Computed values

Compound; System; Theory; Remark; Result
reaction AlH3(N(CH3)3)* → AlH3* + N(CH3)3* on Al-terminated Al3Ti(110) precovered with 3.6 N(CH3)2 per nm²; 1.4 nm² cell; harmonic transition-state theory on r2SCAN+rVV10//rev-vdW-DF2; "the same calculation in rev-vdW-DF2 missed its lab check on clean surfaces' barriers; getting through the layer probably has a higher barrier; no saddle, as the path falls straight to the products; may be too fast, as any rise to the separated fragments isn't counted"; log10 of the reaction probability per collision from the gas (300 °C, if the layer doesn't block it) 0.0
amorphous indium gallium oxide with an atomic In:Ga ratio of 1:5; "O atom (bonded to 1 In and 2 Ga; 2.61 Å from the defect) at interstitial H (charge -1; as H on metal; nearest metals In at 1.8 Å, Ga at 2.5 Å, Ga at 2.7 Å, Ga at 2.9 Å and Ga at 3.0 Å)"; DFT (r2SCAN); "not checked against measurements; a learned potential made the glass; usually not the lowest form at this charge; without the cell's charged background, about 0.2 eV higher per unit of positive charge; with the core hole its sign may differ"; "initial-state O 1s binding-energy shift (relative to its element's mean in the defect-free film) -0.14 eV; initial-state O 1s binding-energy shift (relative to the same atom without the defect) 0.07 eV"